At the G0W0 from r2SCAN level, Mg4Te3Se [P-4m2] shows a computed excess of the least direct gap over the band gap by G0W0, before the exciton of 0.00 eV.
According to DFT-r2SCAN, HfTeO4 [Pna21] has a formation energy of -2.3 eV per atom.
According to DFT-r2SCAN, a KNa3(0001) slab [P63/mmc] has a work function of 2.6 eV.
At the HSE06 without dispersion (on r2SCAN+rVV10's structures) level, Ba2Y2Bi3 [R-3m] (scheme: MBD-FI, parts: layers) shows an exfoliation energy in HSE06 without a dispersion term of 29.2 meV/Å².